First-principles data

r²SCAN+U predicts that LiAgPuO4 (Imma) has a magnetisation μ0M of 0.24 T.

DFT (r2SCAN) predicts that Li4EuN2 (I4_1/amd) has a magnetisation μ0M of 0.88 T and a spin polarisation at the Fermi level of 91 %.

DFT (r2SCAN) gives FeNi2RhN (P4/mmm) a magnetisation μ0M of 1.10 T and a spin polarisation at the Fermi level of -59 %.

DFT (r2SCAN) gives NiRh2Ir (P4mm) a magnetisation μ0M of 0.14 T and a spin polarisation at the Fermi level of -12 %.